[GGA-PBEsol] Zr6PtPd (I4/mmm), (100) face, 9.3 Å thick film: work function = 3.84 eV
[r²SCAN] Cr3Au5 (Cmmm) (remark: not the ground state): density of states within about 0.4 eV of the Fermi level = 0.568 states/eV per atom, spin polarisation near the Fermi level = 43.95 %, shear modulus (Hill average) = 30.55 GPa, Young's modulus (Hill average) = 84.66 GPa, largest spin moment on one atom = 3.997 μB, Poisson's ratio (Hill average) = 0.386
[r²SCAN] Hf3Ge2 (P4/mbm), Mg substituting for Ge, 1 in 12: density of states within about 0.4 eV of the Fermi level = 0.638 states/eV per atom
[r²SCAN] CaMg5Se6 (C2/m): energy of formation = -1.59 eV/atom
[HSE06] GeSi2 (Fmmm), neutral Ge vacancy (next to 4 Si), 60-atom cell: calculated gap between filled and empty levels = 0.000 eV
[r²SCAN] Zr2Ir2SiGe (Pmn21): transverse speed of sound in a polycrystal = 3.107 km/s, elastic Debye temperature = 405.3 K
[r²SCAN] Ba2Mg6In (C2/m): lattice constant a = 10.78 Å, lattice constant b = 6.943 Å, lattice constant c = 7.358 Å
[r²SCAN] CaMg5Ag2 (Immm), (100) surface, 7.2 Å film: surface energy = 0.78 J/m2
[MACE-MPA-0 (machine-learned potential)] CaCu2SiS4 (I-42m), neutral Ca vacancy, 32-atom cell, from the pure elements: defect formation energy = 3.99 eV
[r²SCAN] CoV2S4 (C2/m): bulk modulus = 117 GPa
[GGA-PBEsol] β-W-type Nb3In: density of states within about 0.4 eV of the Fermi level = 1.313 states/eV per atom
[r²SCAN+SOC] TaW2Mo3 (P4/mmm), Ti_Ta, 1 of 4 replaced (remark: doubtful: it includes the strain energy of another functional's geometry): substitution energy = -0.05 eV
[GGA-PBEsol] MnVSb2O8 (Cmmm), (010) face, 9.8 Å thick film: surface energy = 0.64 J/m2
[HSE06] MnZnTi2O6 (R3), Cd_Zn, 1 of 4 replaced (remark: doubtful: it includes the strain energy of another functional's geometry): substitution energy = 0.85 eV
[r²SCAN+SOC] RuB (P-6m2), Mo_Ru, 1 of 18 replaced: density of states within about 0.4 eV of the Fermi level = 0.320 states/eV per atom
[LDA] Li2CaAg2As2 (R-3m), (10-11) face, 11.2 Å thick film: ionization energy = 3.86 eV
[vdW-DF2] Ca4Rh4SnSi2GeN4 (Pm) (remark: doubtful: it includes the strain energy of another functional's geometry): energy of mixing from Ca2Rh2SiGeN2 and Ca2Rh2SnSiN2 in the P21/m structure = 8.381 meV/atom
[GGA-PBEsol] Ni4ZnAl (C2/m): volume = 11.2 Å³/atom
[HSE06] BaAuSn (Imm2), (100) face, 4.9 Å thick film: calculated band gap = 0.35 eV
[GGA-PBEsol] CrMn2C (Cmcm): lattice constant a = 2.658 Å, lattice constant b = 8.197 Å, lattice constant c = 6.593 Å, density = 8.042 g/cm³, mean distance to the nearest neighbour = 1.988 Å, shortest distance between two atoms = 1.976 Å
[r²SCAN+SOC] SrAu2Al2 (I4/mmm), (100) face, 4.3 Å thick film: work function = 3.56 eV
[r²SCAN+D3(BJ)] Ta4BiS7 (R-3m), well-separated dopants: density of states within about 0.4 eV of the Fermi level = 0.481 states/eV per atom
[r²SCAN] In2TeMoO8 (Cmmm), (010) surface, 10.4 Å film: surface energy = 0.48 J/m2
[r²SCAN] Sr2MnGe2OS6 (P-421m), P_O, 1 of 4 replaced (remark: not the ground state): largest spin moment on one atom = 4.301 μB
[HSEsol] MnFeS2 (P-4m2), two-dimensional crystal, 4 ML: calculated band gap = 0.00 eV
[r²SCAN] BeAg2SiS4 (I-4), Sb_Si, 1 of 5 replaced: lattice constant a = 5.644 Å, lattice constant c = 9.858 Å, mean distance from the doped site to its 4 nearest neighbours = 2.505 Å, change in volume per atom = 2.724 %
[MGGAC] TiNb (P4/nmm), (001) face, 6.4 Å thick film: density of states within about 0.2 eV of the Fermi level = 1.102 states/eV per atom
[PET-OMAD-S (machine-learned potential)] Hf2TaSnS8 (P3m1), Ti_Hf (site 2 of 2), 1 of 8 replaced (remark: doubtful: it includes the strain energy of another functional's geometry): substitution energy = 0.83 eV
[HSEsol] ScCu4P2 (R-3m), (11-20) face, 3.9 Å thick film: work function = 4.41 eV
[r²SCAN+rVV10] FrRb2Ag3Sb2 (R-3m), neutral Sb-on-Ag antisite, 32-atom cell, from the pure elements (remark: doubtful): defect formation energy = 0.83 eV
[HSE06] CsRb3Ag2PAs (Pm): energy of formation = -0.37 eV/atom
[HISS] Ag2SeO4 (Fddd), (001) face, 15.7 Å thick film: electron affinity = 4.59 eV